{"compound": "CsNaH2", "space_group": "P3121", "method": "r2SCAN meta-GGA", "shear modulus μ [GPa]": 7.2, "tensile modulus [GPa]": 18}
{"compound": "Sc3Ni2CuGa3", "space_group": "P-62m", "method": "r2SCAN meta-GGA", "shear modulus μ [GPa]": 58, "tensile modulus [GPa]": 150}
{"compound": "HgZr5Se4", "space_group": "R3m", "method": "r2SCAN meta-GGA", "shear modulus μ [GPa]": 61, "tensile modulus [GPa]": 155}
{"compound": "YIrPtGa2", "space_group": "P4/nmm", "system": "no spin", "method": "DFT (PBE)", "shear modulus μ [GPa]": 28, "tensile modulus [GPa]": 79}
{"compound": "Li2MgSiO4 (lithium magnesium orthosilicate)", "space_group": "Pc", "method": "r2SCAN meta-GGA", "shear modulus μ [GPa]": 51.7, "tensile modulus [GPa]": 131}
{"compound": "SrAgPb", "space_group": "P63/mmc", "method": "r2SCAN meta-GGA", "shear modulus μ [GPa]": 21, "tensile modulus [GPa]": 52}
{"compound": "MgZrN2", "space_group": "P3m1", "method": "r2SCAN meta-GGA", "shear modulus μ [GPa]": 74, "tensile modulus [GPa]": 194}
{"compound": "Mg2Pt2Pb", "space_group": "P4/mbm", "method": "r2SCAN meta-GGA", "shear modulus μ [GPa]": 34, "tensile modulus [GPa]": 92}
{"compound": "Ba2Sc2O5", "space_group": "Ima2", "method": "r2SCAN meta-GGA", "shear modulus μ [GPa]": 51, "tensile modulus [GPa]": 131}
{"compound": "YbIn2S4", "space_group": "Cccm", "method": "r2SCAN meta-GGA", "shear modulus μ [GPa]": 20, "tensile modulus [GPa]": 52}
{"compound": "Na4BiAlO6", "space_group": "C2", "method": "r2SCAN meta-GGA", "shear modulus μ [GPa]": 64.1, "tensile modulus [GPa]": 157}
{"compound": "V5Mo3CrSn", "space_group": "Cm", "method": "DFT (PBE)", "shear modulus μ [GPa]": 73, "tensile modulus [GPa]": 195}